Li2PdGa (space group F-43m)
functional: r2SCAN
G-modulus: 31 GPa
Young's modulus (Y): 82 GPa

HfO2 (space group P42/nmc, no. 137)
functional: HSE06 with spin-orbit coupling
HSE06 direct–fundamental gap difference including SOC: 0.07 eV
HSE06 band gap reduction due to spin-orbit coupling: 0.00 eV

Nb3GaN (space group Cmcm), (130) surface
functional: r2SCAN
work function φ: 4.2 eV

HfNbCu (space group P4/nmm, no. 129)
functional: the bands' velocities (r2SCAN, with PBEsol's spin-orbit correction)
unscreened plasma frequency (r2SCAN, spin-orbit corrected where applicable): 5.16 eV

LaSc2O4 (space group Cmcm)
functional: r2SCAN
width of the transparency window above the lowest plasmon: 0.38 eV
hyperbolic window width ΔE: 0.37 eV
C*_ab: 23
L* value: 33
colour coordinate a*: 22
yellowness (b*): 1

HfTaN (space group P4/nmm), (001) surface
functional: r2SCAN
work function φ: 3.0 eV

ZnInGaTe4 (space group I-4, no. 82), gap: own, wavelength: 589, thickness: 500
functional: r2SCAN with independent particles and r2SCANh's gap, where absorption reaches 1 per μm
photon energy at α = 1 × 10⁴ cm⁻¹: 1.99 eV

MnVSbO6 (space group Pbcn, no. 60)
functional: r2SCAN+U
remark: without LO-TO splitting
highest Γ-point phonon frequency: 846 1/cm

Ni2BeSi (space group Fm-3m)
functional: r2SCAN
r.m.s. velocity on the Fermi surface: 7.38 10⁵ m/s
plasma frequency along the a axis: 7.58 eV
plasma energy along the b direction: 7.58 eV
intraband plasma frequency for c-axis polarisation: 7.58 eV

CsTeSe3 (space group P21/c)
functional: HSE06
theoretical energy gap: 1.3 eV

Sc2Si3 (space group Fdd2)
functional: r2SCAN
minimum Grüneisen parameter of zone-center modes above 50 cm⁻¹: 0.96
mode Grüneisen parameter of the highest-frequency zone-center phonon: 1.65
dω/dP of the highest-frequency Γ-point mode: 5.92 cm⁻¹ per GPa
maximum phonon frequency ω_max at the Gamma point (no NAC): 386 1/cm
pressure derivative of the highest Raman-active phonon frequency: 5.92 cm⁻¹ per GPa
bulk modulus under hydrostatic pressure: 108 GPa

delafossite AgAlO2 (space group R-3m, no. 166)
functional: full matrix elements in PBEsol, on HSE06's bands
μ_e from full e–ph matrix elements: 130 cm²/(V s)

(1 0 0)-oriented K2ZnGeTe4 surface (space group I-42m, no. 121)
functional: r2SCAN
surface formation energy: 0.2 J m⁻²

Hf4ZrN6 (space group C2/m)
functional: r2SCAN
crystallographic density D_x: 10.77 g/cm³
energy relative to the most stable decomposition products: 35 meV per atom
crystal binding energy relative to isolated atoms: 7.36 eV atom⁻¹
electronic density of states at the Fermi level N(E_F): 0.23 per eV per atom

CsNbOBr4 (space group C2)
functional: a calculation of effective masses (r2SCAN on HSE06's structure, without spin-orbit coupling)
electron density-of-states effective mass: 4.79 m₀
valence-band DOS effective mass: 6.26 m₀
avg. m_h*: 4.94 m₀
smallest splitting between the lowest and next conduction bands near the conduction band minimum: 1.03 eV
electron effective mass in the lightest direction: 2.20 m₀
heaviest principal electron mass: 11.61 m₀

LiNi3AlO5 (space group C2/m, no. 12), temperature: 300
functional: HSE06
4-phonon scattering normalised by total scattering for heat-transporting modes at 300 K (phonon Boltzmann equation, HSE06 hybrid DFT): 11.0 %
Λ_50 at 300 K (phonon BTE, HSE06): 49.7 nm